Computed values

Q: What does rev-vdW-DF2 give for CH₃C(CH₃)OH on the (0001) surface of cobalt?
A: The closest C(ads)–Co(surf) contact is 2.02 angstrom, the closest O(ads)–Co(surf) contact is 2.10 angstrom, the internal C-C bond length of the adsorbate is 1.52 angstrom and the d(C–O) in the adsorbate is 1.49 angstrom.

Q: What does DFT (r2SCAN) give for Li on Ga's site in β-Ga2O3 [C2/m] (on the Ga site with 4 O neighbours at a mean 1.84 Å, net spin 1 μB at charge -1 and 0 μB at charge -2, in a metastable form at charge -2) (remark: such values missed their lab check)?
A: The FWHM at 0 K of the luminescence from electron capture by a centre of charge -1 is 0.50 eV.

Task: estimate the HSE06 ΔSCF on r²SCAN+rVV10 geometries result for a C atom (in C6H20HfLaN3O2; bonded to 3 H, N and La) of the adsorbed product of the step La-O-H* + Hf(NMe2)4 → La-O-Hf(NMe2)3* + HNMe2 (earlier: LaCp3 binds at O-H and loses Cp as CpH, then H2O replaces the grafted group's Cp with OH, releasing CpH (twice)) on α-cristobalite SiO₂(101) surface with 4.9 single silanol groups per nm² (surface concentration Γ = 0.61 nm⁻²) (remark: its lab check passed, but had no case like this; the product may have lower forms; less sure, as electrons probably drifted into a level that the hole pulls down).
Answer: C 1s XPS binding energy referred to the vacuum level of the surface before adsorption and calibrated to a single measured peak 291.82 eV

Q: What does RPBE ΔSCF on r²SCAN+rVV10 geometries give for a surface Ru atom (bonded to H and 9 Ru, and to C of the adsorbate; level with the adsorbate-free surface's top heavy atom; one of 5 alike) beside intact adsorbed (2,4-dimethylpentadienyl)(ethylcyclopentadienyl)ruthenium on bare Ru(0001) (coverage 0.99 per nm²) (remark: its lab check passed, but had no case like this; partly dissociated, with a bond stretched by over 18%)?
A: The Ru 3d5/2 core-level binding energy (CLBE, Fermi-level reference, aligned to one measured peak) is 279.77 eV and the ΔE_B(Ru 3d5/2) relative to the substrate line is -0.23 eV.

Q: What does harmonic transition-state theory on r²SCAN+rVV10//rev-vdW-DF2 give for the dissociation of adsorbed Ti(NH)I₂ into adsorbed TiNI₂ and H on the N/Ti-terminated TiN(100) surface (remark: the same calculation in rev-vdW-DF2 missed its lab check on barriers)?
A: The log10 of the forward rate constant in s⁻¹ at 200 °C is 0.2, the log10 of the forward rate constant in s⁻¹ at 300 °C is 2.3, the log10 of the forward rate constant in s⁻¹ at 400 °C is 3.8 and the base-10 logarithm of the per-site reverse rate constant in s⁻¹ at 300 °C and unit coverages is 7.0.

Task: estimate the DFT (r2SCAN) result for amorphous Ta₇₅Si₂₅ (a-Ta₇₅Si₂₅) (nonmagnetic calculation, bond cutoff 0.45 Å above the sum of the covalent radii) (remark: a learned potential made the glass).
Answer: mean number of silicon atoms coordinating each Si atom 0.27, average number of Ta atoms in the first coordination shell of Si 8.89, average number of Si atoms in the first coordination shell of Ta 2.96 and mean number of tantalum atoms coordinating each Ta atom 11.14

Q: What does HSE06 (partly with r²SCAN force constants) + T-matrix and Boltzmann transport give for substitutional chromium on the boron site in cubic boron nitride (1 × 10^20 defects per cm^3, each with charge +1 and 2 unpaired electrons, no phonon scattering by free carriers) (remark: the same calculation in r2SCAN missed its lab check on dopants that give free carriers; the defect's scattering is probably a little low; leaves out scattering by the defect's spin or reorientation; from a small supercell, whose images affect the defect strongly)?
A: The thermal conductivity (lattice part, 200 K) is 589 W/mK, the thermal conductivity (lattice part, 400 K) is 336 W/mK and the thermal conductivity (lattice part, 600 K) is 285 W/mK.

Q: What does CCSD(T)//ωB97X-D3(BJ) give for the Fe⁺ + O + 2e⁻ channel of gas-phase FeO electron ionization (remark: not checked against measurements; a large triples correction; a ground state's spin is unsure)?
A: The 0 K thermochemical threshold energy is 11.94 eV.

Q: What does r²SCAN on r²SCAN+rVV10 geometries give for one H2O molecule in vitreous Zr₂Al₂O₇ (lowest-energy site in one cell, centered 2.06 Å from the nearest atom of the pristine glass, shortest contact H–O 1.32 Å) (remark: not checked against measurements; a learned potential made the glass; bonds of the glass change; for the intact gas, which may also react with the glass)?
A: The E_sol (vs. free gas, < 0 if bound) is -0.47 eV.

Q: What does HSE06-D3(BJ)//r²SCAN+rVV10 give for the etch step (*Ge)2GeF2 + HF(g) + NH3(g) → (*Ge)GeF3 + *GeH + NH3(g) (HF breaking the Ge-Ge back bond, with NH3 as the proton's relay; once the site has reacted with 1 HF) on (111) surface of germanium with every outermost atom terminated by a single hydrogen atom (1.25 nm² surface cell) (remark: not checked against measurements)?
A: The E_coads (both molecules before reaction, negative when bound) is -1.05 eV, the reaction energy from separated reactants to separated products is 0.05 eV, the energy of reaction from infinitely separated reactants to surface-bound products prior to desorption is -0.22 eV and the energy required to desorb the volatile reaction product is 0.27 eV.

Q: What does optB88-vdW//rev-vdW-DF2 give for the reaction of adsorbed Mo(NH)(OH) to form adsorbed Mo(H₂O)N at the molybdenum/nitrogen-terminated (001) face of beta-phase Mo₂N (remark: this method puts whole depositions too far uphill)?
A: The surface reaction energy ΔE, each adsorbate in its own cell is 1.51 eV.

Q: What does optB88-vdW//rev-vdW-DF2 give for Ir(CH₂CHCH₂)(CH₂CHCH)(ads) → Ir(CH₂CHCH₂)(ads) + CH₂CHCH(ads) on Ir(211) (remark: the same calculation in rev-vdW-DF2 missed its lab check)?
A: The energy barrier for the surface reaction from the adsorbed initial state is 0.47 eV.

Task: estimate the DD-PBE0 result for O_i in a-In-Ga-Zn-O (In:Ga:Zn = 1:2:1) (site where the defect of charge 0 relaxes into a peroxide species, one O with Ga and Zn neighbors at 1.97 and 2.06 Å, its partner with In neighbors at 2.15 and 2.16 Å) (remark: a learned potential made the glass; not checked against measurements, and a related check on crystals missed; a single hole may be bound too weakly; one site in one model).
Answer: charge-state transition level (0/−1) under the CBM 0.54 eV, charge-state transition level (−1/−2) under the CBM 1.99 eV, acceptor ionization energy (0/−1) 3.28 eV and charge-state transition level (−1/−2) referenced to the VBM 1.82 eV

Task: estimate the DLPNO-CCSD(T)/CBS//B3LYP-D4 plus ωB97M-V/SMD solvation result for the HF + Si(NH₂)(NHSiH₃)₃ reaction yielding SiF(NHSiH₃)₃ + NH₃ in water (1 mol dm⁻³ in pure water, undissociated forms, no explicit solvent) (remark: checked against only a few measurements; the continuum hydrates HF too weakly).
Answer: Gibbs free energy of reaction at 25 °C -90.5 kJ mol⁻¹

Task: estimate the transition-state theory on HSE06-D3(BJ)//r²SCAN+rVV10 result for the reaction [C5H7O2]* + Hf(NO3)4 → NO3* + [C5H7O2]Hf(NO3)3 at a full inhibitor layer of acetylacetone (enol) (bound by Hacac + NH2* → C5H7O2* + NH3; 3.4 per nm²) on amorphous Si₃N₄ with 4.3×10¹⁴ cm⁻² NH₂ and 4.3×10¹⁴ cm⁻² NH (supercell area 1.16 nm², p_gas = 10 Pa) (remark: not checked against measurements; a higher saddle may lie on the way; from a constrained structure, not a true saddle; its edge-sharing tetrahedra may be unusually reactive; one patch of a glass that a learned potential made; the slab has a lower form; with estimated vibrations).
Answer: log10(r_net / s⁻¹) per site at 150 °C, competing reactions neglected -45.9, log10(r_net / s⁻¹) per site at 250 °C, competing reactions neglected -37.3 and log10(r_net / s⁻¹) per site at 350 °C, competing reactions neglected -31.9

Task: estimate the r²SCAN+rVV10 result for the reaction Si4H10(g) → Si2H5* + Si2H5* (dissociative adsorption) at two bonded surface atoms (bare Si and bare Si) on otherwise H-covered Si(110) (1.25 nm² cell) (remark: not checked against measurements).
Answer: adsorption energy prior to reaction, negative for binding -0.71 eV and energy of reaction, from isolated reactants to product -2.59 eV

Q: What does HSE06 on r²SCAN geometries give for an In atom (bonded to 5 O; 3.62 Å from the defect) at interstitial H (charge -1; as a hydroxyl; nearest metals Zn at 2.4 Å, In at 2.7 Å, In at 2.8 Å, Zn at 2.9 Å and In at 2.9 Å) in reduced-density amorphous InGaZnO₄ (ρ = 4.75 g cm⁻³) (remark: such values missed their lab check, which had only other elements; a learned potential made the glass; metals trap two of the electrons, and in HSE06 such forms are almost never as stable as charge +1; includes a lasting rearrangement of the glass)?
A: The ¹¹⁵In C_Q is -151 MHz.

Task: estimate the r²SCAN+rVV10 result for one Ni atom on free-standing monolayer 1T-TiS2 with one S vacancy in the upper face (remark: this method missed its lab check).
Answer: E_b at the lowest-energy site, relative to the free atom (positive = bound) 4.67 eV, energy at the penetration transition state, referenced to the free atom -2.84 eV, E_f at the lowest-energy site (μ_Ni = bulk Ni) 0.17 eV, energy relative to bulk Ni at the transition state for passing through 2.01 eV, energy at the most stable site relative to an adatom on the pristine sheet -0.05 eV and energy of the penetration transition state referenced to the adatom on the pristine sheet 1.79 eV

Q: What does RPBE//rev-vdW-DF2 give for cyclo[CCCHCHCH] adsorbed on Si-terminated C49-TiSi2(021) (axes a < c < b) (remark: the same calculation in rev-vdW-DF2 missed its lab check)?
A: The formation energy with CH₄(g) and H₂(g) as reference states is 7.15 eV.

Q: What does r²SCAN molecular dynamics give for the recoil ejection of H from the surface of initially clean Mo(110) surface with H at a coverage of 4.8 × 10¹⁴ cm⁻² (topmost H, bonded to 3 Mo atoms of the slab, initial velocity along the outward normal, 0.84 nm² supercell, T = 0 K) (remark: not checked against measurements)?
A: The residual outward E_k of escaped H (est., E_recoil = 3.246 eV) is 0.08 eV and the residual outward E_k of escaped H (est., E_recoil = 4.709 eV) is 1.55 eV.

Q: What does a collision-limit estimate on CCSD(T)//PBE0-D3(BJ) give for the gas-phase reaction CrI → Cr + I (remark: not checked against measurements)?
A: The log₁₀ of the upper-bound high-pressure-limit rate coefficient in s⁻¹ at 200 °C is -14.3, the log₁₀ of the upper-bound high-pressure-limit rate coefficient in s⁻¹ at 300 °C is -9.4 and the log₁₀ of the upper-bound high-pressure-limit rate coefficient in s⁻¹ at 400 °C is -5.9.

Q: What does scalar-relativistic LDA give for an isolated pair of neutral Ar and Cu atoms (lowest electronic state found, head-on collision, by centre-of-mass energy) (remark: not checked against measurements)?
A: The apsis of the collision at 1 eV is 1.822 angstrom, the apsis of the collision at 3 eV is 1.639 angstrom, the apsis of the collision at 10 eV is 1.411 angstrom, the apsis of the collision at 30 eV is 1.182 angstrom, the apsis of the collision at 100 eV is 0.913 angstrom and the apsis of the collision at 300 eV is 0.698 angstrom.

Q: What does PBE0-D3(BJ)//ωB97X-D3(BJ) give for the gas-phase dissociative electron attachment e⁻ + GaH2(NHMe) → GaH2 + NHMe⁻ (remark: not checked against measurements)?
A: The 0 K thermochemical threshold energy is 3.27 eV.

Q: What does ωB97M-V//ωB97X-D3(BJ) give for gaseous SiF4(NH3) (name: amminetetrafluorosilicon) (remark: not checked against measurements)?
A: The adiabatic IP (cation fragments into a weakly bound complex) is 10.11 eV.

Q: What does PBE0-D3(BJ)/SMD//B3LYP-D4 with 12 explicit outer waters give for the reaction of [CdF(H₂O)₅]⁺ with F⁻ in water to give dissolved [CdF₂(H₂O)₄] and H₂O (remark: the same calculation in ωB97M-V/SMD missed its lab check; the method's mean absolute error on like measurements is 2.2 log units)?
A: The log K for binding at 25 °C is -2.8.

Task: estimate the rev-vdW-DF2 result for CH₃C(C)CH/γ-TiAl(110) (Al-terminated) (remark: this method missed its lab check).
Answer: formation energy with CH₄(g) and H₂(g) as reference states 3.69 eV

Q: What does RPBE//rev-vdW-DF2 give for WCl₄ on the (110) surface of tungsten (remark: the same calculation in rev-vdW-DF2 missed its lab check on binding energies)?
A: The ΔG_ads (harmonic approximation, 200 °C, 10 Pa) is -1.87 eV, the ΔG_ads (harmonic approximation, 300 °C, 10 Pa) is -1.57 eV and the ΔG_ads (harmonic approximation, 400 °C, 10 Pa) is -1.28 eV.

Task: estimate the DFT (r2SCAN) result for a vacancy on the oxygen sublattice complexed with substitutional silicon on the hafnium site in monoclinic hafnium oxide (lowest formation energy configuration for each q) (remark: not checked against measurements).
Answer: minimum principal component of the elastic dipole tensor, charge state +2, Fermi level at the valence band maximum (positive for expansion) -15.8 eV, elastic dipole tensor, middle principal component, q = +2, E_F at VBM, positive if the defect expands the lattice -5.7 eV and largest principal value of the elastic dipole tensor in charge state +2 with the Fermi level at the VBM (positive for lattice expansion) 10.9 eV

Task: estimate the HSE06 on r²SCAN geometries result for InP (space group F-43m) doped with 7.3×10²⁰ cm⁻³ Sn occupying 3.7% of the In sublattice (periodic impurity array (q = 0), undoped r2SCAN+rVV10 latt. params., w/o SOC) (remark: not checked against measurements).
Answer: energy of the lowest split conduction-band-edge level in the doped crystal relative to the undoped edge -0.229 eV, spectral weight of the lowest level formed by splitting of the conduction band edge E_c 81 %, shift of the second-lowest split CBM level upon doping 0.387 eV and fraction of conduction-band-edge spectral weight in the second lowest of the split levels 18 %

Q: What does PBEsol + Landauer transport give for manganese incorporated on the aluminum sublattice at the Σ5 (310) symmetric tilt grain boundary about [001] in CsCl-type RuAl (solute coverage of 1.18 nm⁻²) (remark: the same calculation in r2SCAN missed its lab check on pure metals' clean boundaries; what a magnetic solute adds depends strongly on the functional; may not be converged)?
A: The change in specific resistance relative to the clean grain boundary is -0.010 fΩ m², the resistance-area product is 2.24 fΩ m², the mean electron reflectivity is 74.6 % and the G/A (Landauer) is 0.3334 ×10¹⁵ S/m².

Task: estimate the PBEsol on r²SCAN geometries result for substitutional ruthenium on the carbon site in TaC (tantalum carbide) [Fm3̄m] (element-rich limits at μ_i = μ_i(pure element) or where a vacancy formation energy reaches zero, other compounds neglected) (remark: not checked against measurements).
Answer: defect formation energy of dissolved Ru, Ta-rich chemical potentials, bulk Ru reference 5.14 eV and defect formation energy of dissolved Ru, C-rich chemical potentials, bulk Ru reference 5.57 eV

Q: What does RPBE + transition-state theory with r²SCAN vibrations give for V_Al–V_Hf complex in Al₃Hf intermetallic [I4/mmm] (tetragonal D0_22-ordered, space group I4/mmm (No. 139)) (remark: the same calculation in r2SCAN missed its lab check on diffusion in compounds)?
A: The lg D of the defect itself, ⊥ c, 300 °C, D in cm² s⁻¹ is -13.8.